Calculated properties

SnS-type monolayer SnS (with +1% biaxial strain applied, after relaxing an initially polar structure) was studied in r2SCAN+rVV10 (remark: not checked against measurements), where its minimum Sn–S distance for 5-fold coordinated Sn equals 2.57 angstrom and its longest Sn-S distance for 5-coordinate Sn equals 3.34 angstrom.